## reduced-density amorphous InGaZnO4 (ρ = 5.53 g cm⁻³), H atom (neighbours Zn at 1.69 Å (which has 3 O), In at 2.21 Å (5 O); nearest O at 2.69 and 2.71 Å) at an O vacancy holding one H (charge 0; as H on metal; the missing O was bonded to 1 In, 1 Ga and 1 Zn; nearest metals Zn at 1.8 Å, In at 2.4 Å, Ga at 2.8 Å, In at 3.2 Å and Zn at 3.4 Å)
LAK on r2SCAN geometries results
remark: a learned potential made the glass; it may ionize in a larger cell; this form is never the stable one in HSE06
N_s↑ − N_s↓ in the atom's PAW sphere: 0.008 electrons